Simulation summary

Crystal & Symmetry & Theory & Lattice parameter a [Å] & c [Å] & ρ$_{calc}$ [g cm⁻³] & Mean NN distance [Å] & Smallest first-neighbour distance of aluminum [Å] & Maximum first-shell bond length around aluminum [Å] \\
\hline
ordered Ga$_{0.25}$Al$_{0.75}$N & P3m1 & DFT (LDA) & 3.109 & 10.02 & 4.093 & 1.890 & 1.885 & 1.890 \\